Simulation summary

Formula, Case, Functional, Remark, Result
interstitial O near the interface of amorphous Al2O3 on amorphous InGaZn4O7, "5.4 Å into the amorphous Al2O3 from interface 2, bonded to 1 O at charge +2, bonded to 4 Al at charge -2, Fermi level at the VBM of amorphous InGaZn4O7, against O2 molecules", HISS, one site in one model; its depth differs with its charge; not checked against measurements, formation energy of the defect with charge q = +1 -0.45 eV
HCO adsorbed on Rh(211) precovered with hexafluoroacetylacetonate at 1.7 per nm², "1.78 nm² cell, hfac: hexafluoroacetylacetonate", r2SCAN+rVV10//rev-vdW-DF2, the same calculation in rev-vdW-DF2 missed its lab check on clean surfaces; the layer has a lower arrangement that the search missed; the search may have missed a lower arrangement of the layer; the slab's lower magnetic state isn't used, "formation energy taking CH4(g), H2O(g) and H2(g) as reference states 1.08 eV"
single O2 molecule in an interstitial position in amorphous 1:1 Ga-Zn oxide, "adjacent to a void, where the 0 charge state is a spin-triplet O2 molecule with one O coordinated to Zn at 2.36 Å and the other to no cation, EF at the conduction band edge, with respect to gaseous O2", HSE06 (relaxed in HSE06), "a learned potential made the glass; not checked against measurements, and a related check on crystals missed; without dispersion; one site in one model", formation energy at charge 0 0.86 eV; formation energy at charge -1 -0.21 eV; formation energy at charge -2 -1.04 eV
Al vacancy near the SiO2/polar-Al0.25Ga0.75N interfaces, "5.8 Å into the Al0.25Ga0.75N from interface 1, the metal face, (0001), of Al0.25Ga0.75N against SiO2, at a site bonded to 4 N, Fermi level at the VBM of Al0.25Ga0.75N, against fcc Al", HSE06, one site in one model; the defect moves or rebonds away from this site; not converged with the cell's size; an unsure charge correction; a hybrid's energy for a metal is a doubtful reference; not checked against measurements, formation energy of the defect with charge q = +4 5.70 eV; formation energy of the defect with charge q = +3 6.01 eV
interstitial H near the interface of amorphous SiO2 on β-Ga2O3(010), "2.1 Å into the β-Ga2O3 from interface 2, bonded to 1 O at charge +1, bonded to 1 O at charge -1, Fermi level at the VBM of β-Ga2O3, against H2 molecules", r2SCAN, "one site in one model; the H stays a proton, with its electrons on the stack's own atoms; not checked against measurements", formation energy of the defect with charge q = -1 3.61 eV
O vacancy close to the interface between SiO2 and 4H-SiC(1-100), "1.3 Å into the amorphous SiO2 from interface 1, at a site bonded to 2 Si, Fermi level at the VBM of 4H-SiC, against O2 molecules", HISS, one site in one model; not checked against measurements, formation energy of the defect with charge q = 0 5.22 eV
substitutional chlorine impurity (Cl_O) in amorphous In-Ga-Zn-O of composition In:Ga:Zn = 3:1:1, "O site with original O–In bond lengths of 2.10, 2.18, 2.23 and 2.40 Å, EF at the CBM, referenced to ½Cl2 and ½O2", r2SCAN, a learned potential made the glass; not checked against measurements; one site in one model; includes a lasting rearrangement of the glass, formation energy at charge +1 0.60 eV
H interstitial near Si3N4 on both polar faces of GaN, "2.7 Å into a-Si3N4 from interface 1, Ga-face GaN(0001)/a-Si3N4, bonded to 1 N for q = +2, to 1 Si for q = -1, EF = VBM of GaN, relative to H2 molecules", HISS, one site in one model; the defect moves or rebonds away from this site; not checked against measurements, formation energy of the defect with charge q = +2 -3.29 eV; formation energy of the defect with charge q = +1 -2.96 eV